Simulation summary

PET-MAD-S 1.6 (machine-learned potential) predicts that ordered Ga$_{0.5}$Al$_{0.5}$Bi [P-4m2] has a shear modulus (Hill average) of 23.47 GPa, a Young's modulus (Hill average) of 59.68 GPa, an elastic constant C11 of 80.64 GPa, an elastic constant C12 of 17.19 GPa, an elastic constant C13 of 33.10 GPa and an elastic constant C33 of 63.87 GPa.

Stillinger-Weber (force field) gives ordered HgS$_{0.875}$Se$_{0.125}$ [P3m1] a shear modulus (Hill average) of 23.43 GPa, a Young's modulus (Hill average) of 62.87 GPa, an elastic constant C11 of 99.29 GPa, an elastic constant C12 of 52.13 GPa, an elastic constant C13 of 47.14 GPa and an elastic constant C33 of 103.9 GPa.

PET-MAD-S 1.6 (machine-learned potential) predicts that C1 N2 Nb3 [P-3m1] has a shear modulus (Hill average) of 85.76 GPa, a Young's modulus (Hill average) of 230.2 GPa, an elastic constant C11 of 355.1 GPa, an elastic constant C12 of 161.4 GPa, an elastic constant C13 of 210.7 GPa and an elastic constant C33 of 313.1 GPa.

PET-OMAD-S (machine-learned potential) gives PbSiGe2 [P-4m2] (on the lattice of SnSiGe2) a shear modulus (Hill average) of 23.21 GPa, a Young's modulus (Hill average) of 62.40 GPa, an elastic constant C11 of 103.5 GPa, an elastic constant C12 of 47.11 GPa, an elastic constant C13 of 52.17 GPa and an elastic constant C33 of 91.89 GPa.